Computed values

- Al2Mg21Ba6 [I4/mmm]: r2SCAN meta-GGA (remark: the magnetic order is undecided) largest local moment 0.03 μ_B, magnetic polarization J 0.01 T, absolute value of the spin polarization at E_F 1 %
- W3FeLi2O12 [P-1]: r²SCAN+U largest local moment 3.49 μ_B, magnetic polarization J 0.00 T, energy by which FM order is favored over the best competing order -6 meV per magnetic atom
- Nb2AgF12 [P-1]: r²SCAN+rVV10 largest local moment 0.62 μ_B, magnetic polarization J 0.00 T, energy by which FM order is favored over the best competing order -1 meV per magnetic atom
- Fe4Pd4B [I4/mmm]: r2SCAN meta-GGA largest local moment 3.39 μ_B, magnetic polarization J 1.25 T, absolute value of the spin polarization at E_F 61 %, energy by which FM order is favored over the best competing order 37 meV per magnetic atom